Computed values

Al2O3 on Al0.25Ga0.75N(0001), N dangling bond (backed by three Al) (charge +1; spin moment 2 μB; 1.3 Å into the Al0.25Ga0.75N from the interface at the N face (000-1) of Al0.25Ga0.75N; nearest its centre are N at 0.0 Å, Al at 1.9 Å and Al at 1.9 Å) in a stack | PBEsol on HSE06 geometries (remark: atoms' shifts narrowly missed their lab check; one small model of the interface; the glass has partly ordered) | defect-induced N 1s BE shift in the initial-state approximation (one atom, 0.0 Å from the defect center) 0.62 eV | defect-induced ΔEB(Al 2p) (initial state, averaged over 2 atoms 1.9 Å from the defect center, lower of 2 distinct values there) 0.12 eV | initial-state contribution to the defect-induced Al 2p binding-energy shift ΔEB of an individual atom 1.9 Å from the defect center (algebraically higher of 2 distinct shifts at that distance) 0.18 eV | defect-induced Al 2p BE shift in the initial-state approximation (one atom, 2.8 Å from the defect center) 0.27 eV | mean defect-induced chemical shift of the nitrogen 1s binding energy (initial state, 3 atoms at 2.9 Å from the defect centre) 0.32 eV | mean defect-induced chemical shift of the nitrogen 1s binding energy (initial state, 2 atoms at 3.1 Å from the defect centre) 0.21 eV